DFT results

formula, symmetry, system, functional, result
Ti₃RuZn₄, P4/mmm, -, r2SCAN, density of states within about 0.2 eV of the Fermi energy 0.820 states/eV per atom
Pt₅Sn, C2/m, -, PBEsol, "density of states within about 0.2 eV of the Fermi energy 0.744 states/eV per atom; Hill shear modulus 48.96 GPa; E_Hill 137.8 GPa; νH 0.407; aggregate compressional wave velocity VP 4.025 km/s; speed of sound (shear waves, polycrystal) 1.595 km/s"
ZrRh2Cu, Fm-3m, on the lattice of NbRh2Cu, HSE06, density of states within about 0.2 eV of the Fermi energy 0.486 states/eV per atom; avg. Fermi velocity vF 5.074 10⁵ m/s
beta-AuSe, C2/m, +0.5% uniaxial strain along [001], r²SCAN-L, density of states within about 0.2 eV of the Fermi energy 0.060 states/eV per atom